formula & space group & case & theory & remark & result \\
\hline
Heusler Cu2ZrAl & Fm-3m & (111) top surface, current in that plane and perpendicular to [10-1], single crystal with fully diffuse surfaces & r2SCAN + a Boltzmann size-effect model & not checked against measurements; its bulk resistivity comes from a calculation that missed its lab check & thin-film resistivity at 295 K (5 nm thick) 31.5 μΩ cm; thin-film resistivity at 295 K (10 nm thick) 23.8 μΩ cm; thin-film resistivity at 295 K (20 nm thick) 20.0 μΩ cm \\
Al2CuMg & Cmcm, #63 & J ⟂ [10-1] within the (101) surface plane, single crystal, Fuchs-Sondheimer-type diffuse surfaces with p = 0 & r2SCAN + a Boltzmann size-effect model & not checked against measurements; its bulk resistivity comes from a calculation that missed its lab check & thin-film resistivity at 295 K (5 nm thick) 23.3 μΩ cm; thin-film resistivity at 295 K (10 nm thick) 16.5 μΩ cm; thin-film resistivity at 295 K (20 nm thick) 12.7 μΩ cm \\
MgCu4In & F-43m, #216 & orientation-averaged, single crystal, diffuse surface scattering (p = 0) & r2SCAN+SOC + a Boltzmann size-effect model & not checked against measurements; its bulk resistivity comes from a calculation that missed its lab check & thin-film resistivity at 295 K (5 nm thick) 17.5 μΩ cm; thin-film resistivity at 295 K (10 nm thick) 13.3 μΩ cm; thin-film resistivity at 295 K (20 nm thick) 11.0 μΩ cm; thin-film resistivity at 295 K (50 nm thick) 9.68 μΩ cm \\
ScRu3C & Pm-3m, #221 & single-crystalline, (110) top surface, I ∥ [001], specularity parameter p = 0 at all surfaces & r2SCAN + a Boltzmann size-effect model & not checked against measurements; its bulk resistivity comes from a calculation that missed its lab check & thin-film resistivity at 295 K (5 nm thick) 27.1 μΩ cm; thin-film resistivity at 295 K (10 nm thick) 20.5 μΩ cm; thin-film resistivity at 295 K (20 nm thick) 16.7 μΩ cm \\
AuAl & P21/m, #11 & single-crystalline, (111) top surface, I ∥ [1-10], specularity parameter p = 0 at all surfaces & r2SCAN + a Boltzmann size-effect model & not checked against measurements; its bulk resistivity comes from a calculation that missed its lab check & thin-film resistivity at 295 K (5 nm thick) 39.2 μΩ cm; thin-film resistivity at 295 K (10 nm thick) 28.4 μΩ cm; thin-film resistivity at 295 K (20 nm thick) 22.7 μΩ cm \\
D022 TaNi3 & - & orientation-averaged, single crystal, diffuse surface scattering (p = 0) & PBEsol + a Boltzmann size-effect model & not checked against measurements; its bulk resistivity comes from a calculation that missed its lab check & thin-film resistivity at 295 K (5 nm thick) 22.5 μΩ cm; thin-film resistivity at 295 K (10 nm thick) 16.3 μΩ cm; thin-film resistivity at 295 K (20 nm thick) 12.9 μΩ cm; thin-film resistivity at 295 K (50 nm thick) 10.8 μΩ cm \\
LiPtGa2 & Fm-3m, #225 & orientation-averaged, single crystal, diffuse surface scattering (p = 0) & r2SCAN + a Boltzmann size-effect model & not checked against measurements; its bulk resistivity comes from a calculation that missed its lab check & thin-film resistivity at 295 K (5 nm thick) 21.0 μΩ cm; thin-film resistivity at 295 K (10 nm thick) 15.9 μΩ cm; thin-film resistivity at 295 K (20 nm thick) 13.1 μΩ cm; thin-film resistivity at 295 K (50 nm thick) 11.5 μΩ cm \\
CaZn5 & P6/mmm, #191 & orientation-averaged, single crystal, diffuse surface scattering (p = 0) & PBEsol + a Boltzmann size-effect model & not checked against measurements; its bulk resistivity comes from a calculation that missed its lab check & thin-film resistivity at 295 K (5 nm thick) 24.6 μΩ cm; thin-film resistivity at 295 K (10 nm thick) 18.4 μΩ cm; thin-film resistivity at 295 K (20 nm thick) 15.2 μΩ cm; thin-film resistivity at 295 K (50 nm thick) 13.4 μΩ cm \\
Al2NiSc & Cmcm & (010) top surface, current along [100], single crystal with fully diffuse surfaces & r2SCAN + a Boltzmann size-effect model & not checked against measurements; its bulk resistivity comes from a calculation that missed its lab check & thin-film resistivity at 295 K (5 nm thick) 15.9 μΩ cm; thin-film resistivity at 295 K (10 nm thick) 13.7 μΩ cm; thin-film resistivity at 295 K (20 nm thick) 12.4 μΩ cm \\
δ-AuSn & P63/mmc, #194 & single-crystalline, (10-11) top surface, I ∥ [-12-10], specularity parameter p = 0 at all surfaces & r2SCAN + a Boltzmann size-effect model & not checked against measurements; its bulk resistivity comes from a calculation that missed its lab check & thin-film resistivity at 295 K (5 nm thick) 21.4 μΩ cm; thin-film resistivity at 295 K (10 nm thick) 16.2 μΩ cm; thin-film resistivity at 295 K (20 nm thick) 13.5 μΩ cm \\
D022-TiGa3 & - & J ⟂ [100] within the (001) surface plane, single crystal, Fuchs-Sondheimer-type diffuse surfaces with p = 0 & r2SCAN + a Boltzmann size-effect model & not checked against measurements; its bulk resistivity comes from a calculation that missed its lab check & thin-film resistivity at 295 K (5 nm thick) 21.6 μΩ cm; thin-film resistivity at 295 K (10 nm thick) 16.7 μΩ cm; thin-film resistivity at 295 K (20 nm thick) 14.0 μΩ cm \\
D022 Al3Hf & I4/mmm & (110) top surface, current along [1-11], single crystal with fully diffuse surfaces, D022 structure & r2SCAN + a Boltzmann size-effect model & not checked against measurements; its bulk resistivity comes from a calculation that missed its lab check & thin-film resistivity at 295 K (5 nm thick) 19.7 μΩ cm; thin-film resistivity at 295 K (10 nm thick) 15.1 μΩ cm; thin-film resistivity at 295 K (20 nm thick) 12.5 μΩ cm \\
rock-salt tantalum carbide & Fm-3m, #225 & orientation-averaged, single crystal, diffuse surface scattering (p = 0) & r2SCAN + a Boltzmann size-effect model & not checked against measurements; its bulk resistivity comes from a calculation that missed its lab check; the phonons aren't converged & thin-film resistivity at 295 K (5 nm thick) 27.8 μΩ cm; thin-film resistivity at 295 K (10 nm thick) 24.2 μΩ cm; thin-film resistivity at 295 K (20 nm thick) 22.5 μΩ cm; thin-film resistivity at 295 K (50 nm thick) 21.5 μΩ cm \\
rock-salt TiC & Fm-3m & (001) top surface, current in that plane and perpendicular to [110], single crystal with fully diffuse surfaces & r2SCAN + a Boltzmann size-effect model & not checked against measurements; its bulk resistivity comes from a calculation that missed its lab check & thin-film resistivity at 295 K (5 nm thick) 26.2 μΩ cm; thin-film resistivity at 295 K (10 nm thick) 19.9 μΩ cm; thin-film resistivity at 295 K (20 nm thick) 16.0 μΩ cm \\
fcc rhodium & - & single-crystalline, (111) top surface, I ∥ [10-1], specularity parameter p = 0 at all surfaces & r2SCAN + a Boltzmann size-effect model & - & thin-film resistivity at 295 K (5 nm thick) 6.87 μΩ cm; thin-film resistivity at 295 K (10 nm thick) 5.73 μΩ cm; thin-film resistivity at 295 K (20 nm thick) 5.11 μΩ cm \\
Nb & Im-3m & averaged over orientations, single crystal with fully diffuse surfaces & r2SCAN + a Boltzmann size-effect model & the phonons aren't converged & thin-film resistivity at 295 K (5 nm thick) 23.5 μΩ cm; thin-film resistivity at 295 K (10 nm thick) 21.4 μΩ cm; thin-film resistivity at 295 K (20 nm thick) 20.5 μΩ cm; thin-film resistivity at 295 K (50 nm thick) 19.9 μΩ cm \\
Heusler AgAuZn2 & - & orientation-averaged, single crystal, diffuse surface scattering (p = 0) & r2SCAN+SOC + a Boltzmann size-effect model & not checked against measurements; its bulk resistivity comes from a calculation that missed its lab check & thin-film resistivity at 295 K (5 nm thick) 15.2 μΩ cm; thin-film resistivity at 295 K (10 nm thick) 11.3 μΩ cm; thin-film resistivity at 295 K (20 nm thick) 9.14 μΩ cm; thin-film resistivity at 295 K (50 nm thick) 7.86 μΩ cm \\
YNi2Si2 & I4/mmm & (101) top surface, current along [010], single crystal with fully diffuse surfaces & r2SCAN + a Boltzmann size-effect model & not checked against measurements; its bulk resistivity comes from a calculation that missed its lab check & thin-film resistivity at 295 K (5 nm thick) 35.2 μΩ cm; thin-film resistivity at 295 K (10 nm thick) 27.9 μΩ cm; thin-film resistivity at 295 K (20 nm thick) 24.2 μΩ cm \\
LuNi2Ge2 & I4/mmm & (100) top surface, current along [010], single crystal with fully diffuse surfaces & r2SCAN + a Boltzmann size-effect model & not checked against measurements; its bulk resistivity comes from a calculation that missed its lab check & thin-film resistivity at 295 K (5 nm thick) 43.7 μΩ cm; thin-film resistivity at 295 K (10 nm thick) 36.8 μΩ cm; thin-film resistivity at 295 K (20 nm thick) 33.4 μΩ cm \\
Ru2B3 & P63/mmc & (10-10) top surface, current in that plane and perpendicular to [-12-10], single crystal with fully diffuse surfaces & r2SCAN + a Boltzmann size-effect model & not checked against measurements; its bulk resistivity comes from a calculation that missed its lab check & thin-film resistivity at 295 K (5 nm thick) 14.1 μΩ cm; thin-film resistivity at 295 K (10 nm thick) 11.6 μΩ cm; thin-film resistivity at 295 K (20 nm thick) 9.99 μΩ cm \\
rock-salt ZrN & Fm-3m & (111) top surface, current in that plane and perpendicular to [10-1], single crystal with fully diffuse surfaces & r2SCAN + a Boltzmann size-effect model & not checked against measurements; its bulk resistivity comes from a calculation that missed its lab check; the phonons aren't converged & thin-film resistivity at 295 K (5 nm thick) 21.3 μΩ cm; thin-film resistivity at 295 K (10 nm thick) 17.5 μΩ cm; thin-film resistivity at 295 K (20 nm thick) 15.7 μΩ cm \\
δ-Pd2Al3 & - & J ⟂ [-12-10] within the (10-11) surface plane, single crystal, Fuchs-Sondheimer-type diffuse surfaces with p = 0 & r2SCAN + a Boltzmann size-effect model & not checked against measurements; its bulk resistivity comes from a calculation that missed its lab check & thin-film resistivity at 295 K (5 nm thick) 27.4 μΩ cm; thin-film resistivity at 295 K (10 nm thick) 18.0 μΩ cm; thin-film resistivity at 295 K (20 nm thick) 12.7 μΩ cm \\
L12 ZrRh3 & - & orientation-averaged, single crystal, diffuse surface scattering (p = 0) & r2SCAN+SOC + a Boltzmann size-effect model & not checked against measurements; its bulk resistivity comes from a calculation that missed its lab check & thin-film resistivity at 295 K (5 nm thick) 19.8 μΩ cm; thin-film resistivity at 295 K (10 nm thick) 15.9 μΩ cm; thin-film resistivity at 295 K (20 nm thick) 13.9 μΩ cm; thin-film resistivity at 295 K (50 nm thick) 12.7 μΩ cm \\
hcp ruthenium & P63/mmc, #194 & single-crystalline, (11-20) top surface, I ∥ [0001], specularity parameter p = 0 at all surfaces & r2SCAN + a Boltzmann size-effect model & - & thin-film resistivity at 295 K (5 nm thick) 8.09 μΩ cm; thin-film resistivity at 295 K (10 nm thick) 6.89 μΩ cm; thin-film resistivity at 295 K (20 nm thick) 6.21 μΩ cm \\
half-Heusler MgPtSb & - & single-crystalline, (111) top surface, I ∥ [10-1], specularity parameter p = 0 at all surfaces & r2SCAN + a Boltzmann size-effect model & not checked against measurements; its bulk resistivity comes from a calculation that missed its lab check & thin-film resistivity at 295 K (5 nm thick) 24.2 μΩ cm; thin-film resistivity at 295 K (10 nm thick) 17.7 μΩ cm; thin-film resistivity at 295 K (20 nm thick) 14.4 μΩ cm \\
NiCuSb2 & P-3m1, #164 & J ⟂ [-12-10] within the (10-11) surface plane, single crystal, Fuchs-Sondheimer-type diffuse surfaces with p = 0 & r2SCAN + a Boltzmann size-effect model & not checked against measurements; its bulk resistivity comes from a calculation that missed its lab check & thin-film resistivity at 295 K (5 nm thick) 24.7 μΩ cm; thin-film resistivity at 295 K (10 nm thick) 18.0 μΩ cm; thin-film resistivity at 295 K (20 nm thick) 14.6 μΩ cm \\
YPd & Cmcm, #63 & J ⟂ [1-10] within the (111) surface plane, single crystal, Fuchs-Sondheimer-type diffuse surfaces with p = 0 & r2SCAN + a Boltzmann size-effect model & not checked against measurements; its bulk resistivity comes from a calculation that missed its lab check & thin-film resistivity at 295 K (5 nm thick) 26.0 μΩ cm; thin-film resistivity at 295 K (10 nm thick) 19.6 μΩ cm; thin-film resistivity at 295 K (20 nm thick) 16.1 μΩ cm \\
Ta3Be2 & P4/mbm, #127 & orientation-averaged, single crystal, diffuse surface scattering (p = 0) & RPBE + a Boltzmann size-effect model & not checked against measurements; its bulk resistivity comes from a calculation that missed its lab check; the phonons aren't converged & thin-film resistivity at 295 K (5 nm thick) 44.4 μΩ cm; thin-film resistivity at 295 K (10 nm thick) 39.1 μΩ cm; thin-film resistivity at 295 K (20 nm thick) 36.6 μΩ cm; thin-film resistivity at 295 K (50 nm thick) 35.1 μΩ cm \\
211 MAX phase Nb2AlC & - & orientation-averaged, single crystal, diffuse surface scattering (p = 0) & RPBE + a Boltzmann size-effect model & not checked against measurements; its bulk resistivity comes from a calculation that missed its lab check & thin-film resistivity at 295 K (5 nm thick) 50.3 μΩ cm; thin-film resistivity at 295 K (10 nm thick) 39.6 μΩ cm; thin-film resistivity at 295 K (20 nm thick) 34.0 μΩ cm; thin-film resistivity at 295 K (50 nm thick) 30.8 μΩ cm \\
MoIr3 & P63/mmc, #194 & single-crystalline, (0001) top surface, I ∥ [11-20], specularity parameter p = 0 at all surfaces & r2SCAN + a Boltzmann size-effect model & not checked against measurements; its bulk resistivity comes from a calculation that missed its lab check & thin-film resistivity at 295 K (5 nm thick) 20.8 μΩ cm; thin-film resistivity at 295 K (10 nm thick) 18.0 μΩ cm; thin-film resistivity at 295 K (20 nm thick) 16.5 μΩ cm \\
gamma titanium aluminide & - & orientation-averaged, single crystal, diffuse surface scattering (p = 0) & RPBE + a Boltzmann size-effect model & not checked against measurements; its bulk resistivity comes from a calculation that missed its lab check & thin-film resistivity at 295 K (5 nm thick) 30.1 μΩ cm; thin-film resistivity at 295 K (10 nm thick) 25.2 μΩ cm; thin-film resistivity at 295 K (20 nm thick) 22.7 μΩ cm; thin-film resistivity at 295 K (50 nm thick) 21.3 μΩ cm \\
Ni5Ga3 & Cmmm & (111) top surface, current along [1-10], single crystal with fully diffuse surfaces, with the a axis shorter than b & r2SCAN + a Boltzmann size-effect model & not checked against measurements; its bulk resistivity comes from a calculation that missed its lab check & thin-film resistivity at 295 K (5 nm thick) 26.2 μΩ cm; thin-film resistivity at 295 K (10 nm thick) 20.3 μΩ cm; thin-film resistivity at 295 K (20 nm thick) 17.2 μΩ cm \\